Calculated properties

- diamond (carbon), substitutional zirconium, charge +1, spin 1/2, about Cs symmetry, nucleus: C with 3 C at 1.46 to 1.53 Å and 1 Zr at 1.90 Å, with the most spin, mean of 2 alike: PBEsol on HSE06 geometries isotropic ¹³C hyperfine coupling a 14.8 MHz, axial ¹³C hyperfine coupling b (A∥ = a + 2b) 22.9 MHz, net spin on the atom (in its Voronoi cell) 0.180 electrons